Calculated properties

When monoclinic bismuth scandate (calculated at 600 K) is calculated with r2SCAN meta-GGA, the wavenumber below which vibrational modes carry 50% of the heat current is 50 cm^-1 and the wavenumber below which vibrational modes carry 90% of the heat current is 284 cm^-1.
We ran r2SCAN + SOC on ordered GeSe0.25S0.75 (space group Pm) (remark: The undoped crystal's own electrons and holes change the coefficient by 10 μV/K or more up to 10¹⁹ per cm³ at 900 K, and the second set's often at heavier doping and lower temperature too. Those values hang on the gap, and on giving electrons and holes the same relaxation time. r2SCAN usually makes a gap too narrow. HSE06 gives these bands a gap of 1.05 eV) and found that its largest principal value of the undoped σ/τ tensor at 600 K is 0.0072 ×10¹⁸ per Ω m s, its largest principal value of the undoped σ/τ tensor at 900 K is 0.18 ×10¹⁸ per Ω m s, its σ_2/τ (undoped, 600 K) is 0.0043 ×10¹⁸ per Ω m s, its σ_2/τ (undoped, 900 K) is 0.10 ×10¹⁸ per Ω m s, its undoped σ/τ along the least conducting axis at 600 K is 0.00026 ×10¹⁸ per Ω m s and its undoped σ/τ along the least conducting axis at 900 K is 0.0082 ×10¹⁸ per Ω m s.
We ran r2SCAN meta-GGA on beta-mercury tetraborate and found that its static dielectric constant κ is 13.1.
When NiP4O11 (space group P21/c) is calculated with r2SCAN+U and HSE06, the high-frequency dielectric constant is 2.44, the ionic contribution to the dielectric constant is 2.24, the refraction index is 1.56, the birefringence is 0.033, the normal-incidence reflectance below the band gap is 0.048 and the electronic polarisability is 16.1 Å³ per formula unit.